DFT results

model 2 of the a-SiO₂/a-InGaZnO₄ interface with a nearby O vacancy and added N, depth in a-InGaZnO₄ = 1.3 Å, relative to interface 2; r2SCAN (remark: one site in one model; a metastable level in HSE06; the glass itself may hold the carrier; includes a wider rearrangement of the stack; an unsure charge correction; the same calculation in HSE06 missed its lab check); defect level (+5/+4) above EV of a-InGaZnO₄: 0.87 eV
Ti on Ga's site near the interface of amorphous Al2O3 on amorphous InGaZnO4, 0.5 Å into the amorphous InGaZnO4 from interface 2, at a site bonded to 5 O; TASK (remark: one site in one model; one charge is only metastable; the glass itself may hold the carrier); defect level (+1/0) above EV of a-InGaZnO₄: 3.17 eV
C_O-H complex near the a-HfO₂/a-InGaZnO₄ interface, depth in a-InGaZnO₄ = 3.1 Å, relative to interface 1; HSE06 (remark: one site in one model; one charge is only metastable; the passivant doesn't stay bonded at the defect; includes a wider rearrangement of the stack; an unsure charge correction; its depth differs with its charge; this method missed its lab check); defect level (+7/+6) above EV of a-InGaZnO₄: 6.19 eV